DFT results

AgMgCdInTe4 (space group I-4) was studied in r2SCAN+rVV10, where its formation energy equals -0.54 eV per atom. Within r²SCAN, the tungsten sulfide WS<sub>2</sub> (space group P-6m2, No. 187) is found to have an electronic permittivity by r2SCAN of 9.35. Measurements on WS2 (3R, R3m) find an electronic permittivity of 6.8 (along c, from reflectance at 0.83 um, at liquid-nitrogen temperature).